Computed values

compound; space group; system; method; remark; result
Hf8CN4; R-3m; O substituting for N (site 2 of 2), 1 in 8; r2SCAN; -; substitution energy E_sub -0.92 eV
Sn3Cu4AgNi4; Cm, no. 8; substitutional Al impurity at the Sn site (next to 2 Ag, 6 Cu and 4 Ni), on 1 of 9 sublattice sites; r2SCAN; -; substitution energy E_sub -0.95 eV
Au5Ba4Ge3; Cm, no. 8; -; PBEsol; -; DOS within ~0.4 eV of EF 0.392 states/eV per atom
In2Ga4P5Sb; Cm; neutral Ga vacancy (site 4 of 4), 36-atom cell; r2SCAN; doubtful: the moment doesn't fit the electron count, so bands are partly filled on this k-mesh; "computed width of the largest electronic gap close to EF 0.881 eV; computed gap between the highest occupied and lowest unoccupied levels 0.000 eV"